DFT results

L12 ScIr3 in Pm-3m / DFT (PBE) / volume: 15.3 Å3/atom
Al1 In1 N1 Sb1 in P3m1 / DFT (PBEsol) / K_0: 71 GPa
Hf2 O8 Si1 Ti1 in I-4m2 / LAK / volume: 11.6 Å3/atom
In7P6As in R3m / LAK / hole conductivity effective mass (directional harmonic mean): 0.269 m_e
N3 W2 Zr1 in P-3m1 / DFT (PBEsol) / volume: 10.5 Å3/atom
Al3 In2 N5 in R-3m, with the lattice vectors of Sc3In2N5 / DFT (PBE) / c11: 101.1 GPa / c12: 160.2 GPa / c13: -1.85 GPa / c33: 297.6 GPa / c44: 44.49 GPa
Ga1 Pd2 Sb1 in Pmn21 / MS2 (remark: doubtful: it includes the strain energy of another functional's geometry) / formation enthalpy: -0.58 eV/atom
KVOF3 in C2/m / DFT (r2SCAN) / max. atomic spin moment m_s: 1.070 μB
As4 Bi2 Se1 Te8 in Cm, with the lattice vectors of Bi2Sb4SeTe8 / PBE+D3(BJ) (remark: doubtful: the gap is so narrow that the bands may be inverted) / average electron effective mass: 0.11 m_e
mercury(I) molybdate (Hg2MoO4) in I4/mmm / DFT (PBE) (remark: doubtful) / c: 14.86 angstrom
SnSiO4 in P2 / DFT (PBE) / average ε_∞: 2.983 / mean long-wavelength refractive index: 1.727
C2 Si1 Ta1 in P3m1 / DFT (PBEsol) / volume: 12.1 Å3/atom
elpasolite cesium sodium scandium chloride / optB88-vdW (remark: doubtful) / average electron effective mass: 3.86 m_e
Ba3 Hf1 O9 Sn2 in Cmmm / DFT (r2SCAN) (remark: doubtful) / hole conductivity effective mass (directional harmonic mean): 1.130 m_e
O7 P2 V1 in P21 / hybrid DFT (HSE06) / computed band gap: 2.77 eV
Al2 As1 Ga2 Sb3 in Amm2 / PET-OMat-S (machine-learned potential) / volume: 28.4 Å3/atom